compound & method & result \\
\hline
cubic zirconium nitride (100) with a hexagonal rhenium (0001) overlayer & r2SCAN+rVV10 & ideal work of separation (W_sep) 3.05 J/m^2; shortest interfacial contact distance 2.16 angstrom; contact potential difference Φ(Re) − Φ(ZrN) 3.04 eV \\
orthorhombic thallium fluoride (100) on an orthorhombic cesium lead bromide (010) substrate & r2SCAN+rVV10 with HSE06 band edges & ΔE_v (TlF relative to CsPbBr3) -0.609 eV; ΔE_c (TlF relative to CsPbBr3) 1.22 eV \\